{"compound": "monoclinic HfO2", "space_group": "P2_1/c", "system": "nitrogen-calcium pair (NO–CaHf)", "method": "HSE06 hybrid DFT", "μ_spin(q = +3) [μ_B]": 0, "μ_spin(q = +2) [μ_B]": 1, "μ_spin(q = +1) [μ_B]": 2, "μ_spin(q = 0) [μ_B]": 1, "μ_spin(q = -2) [μ_B]": 1, "μ_spin(q = -3) [μ_B]": 0}